| formula | space group | case | method | result |
|---|---|---|---|---|
| Y₄SiSbTe₂ | #10 | neutral native silicon interstitial (Siᵢ), supercell of 32 atoms | PBEsol | density of states within about 0.4 eV of the Fermi level 0.354 states/eV per atom |
| Ti₂NbCr₃N₆ | #156 | neutral nitrogen vacancy defect (v_N) (site 6 of 6), 48-atom cell, chemical potentials of the pure elements | SevenNet-0 (machine-learned potential) | formation energy 1.06 eV |
| potassium hexafluorostannate | #164 | - | TPSS | volume 16.8 Å³/atom |
| Sr4Ca3Zn2 | C2/m | (010) surface, 4.2 Å film | PBEsol | surface energy 0.48 J/m2 |